Simulation summary

transition-state theory on r²SCAN+rVV10 with PBEsol's prefactor gives a single tin atom on the (110) face of rhodium (remark: this method missed its lab check on barriers; the slab's magnetism may be an artefact) a hopping rate per path in the easiest direction at 25 °C of 360000 s⁻¹, a hopping rate per path in the easiest direction at 100 °C of 7.9e+06 s⁻¹, a hopping rate per path in the easiest direction at 250 °C of 2.7e+08 s⁻¹ and a hopping rate per path in the easiest direction at 400 °C of 1.9e+09 s⁻¹.
transition-state theory on r²SCAN+rVV10 gives a single Na adatom on Si(111), with one Cl on each top Si atom (remark: this method missed its lab check on barriers; may depend on the cell and k-mesh; only a scale, as the barrier is under 3 kT) a hopping rate per path in the easiest direction at 400 °C of 2.4e+11 s⁻¹.